DFT results

Ga$_3$IrSc [Pm$\bar{3}$m, No. 221] was studied in r²SCAN, where its formation energy from the elements equals -0.70 eV atom⁻¹.
Within r²SCAN, V$_2$Ta$_4$Si$_3$C$_3$ [C2/c, No. 15] is found to have a formation energy from the elements of -0.58 eV atom⁻¹.
Within r2SCAN+rVV10, Mg(ClO2)2·6H2O [P42/nmc] is found to have a formation energy from the elements of -0.99 eV atom⁻¹.
GaNiLa$_2$O$_6$ [P2$_1$/c, No. 14] was studied in r2SCAN+U, where its formation energy from the elements equals -2.74 eV atom⁻¹.
Rh$_6$YP$_4$ [P$\bar{6}$m2, No. 187] was studied in r²SCAN, where its formation energy from the elements equals -0.98 eV atom⁻¹.
Within r²SCAN, NaCs$_2$BrF$_6$ [I4/mmm, No. 139] is found to have a formation energy from the elements of -2.18 eV atom⁻¹.
IrSc$_2$Na$_3$O$_6$ [C2/m, No. 12] was studied in r²SCAN, where its formation energy from the elements equals -2.46 eV atom⁻¹.
Within r²SCAN, BaPdCr2O8 [P-3] is found to have a formation energy from the elements of -1.92 eV atom⁻¹.
C$_8$H$_{28}$Cu$_2$N$_{12}$O$_6$S$_6$ [P$\bar{1}$, No. 2] was studied in r2SCAN+rVV10, where its formation energy from the elements equals -0.45 eV atom⁻¹.
MgCrZn4 [F-43m] was studied in r²SCAN, where its formation energy from the elements equals -0.10 eV atom⁻¹.
CoMoZr$_2$ [P4/mmm, No. 123] was studied in r²SCAN, where its formation energy from the elements equals -0.12 eV atom⁻¹.
Within r²SCAN, Sc3Ge [P42/n] is found to have a formation energy from the elements of -0.57 eV atom⁻¹.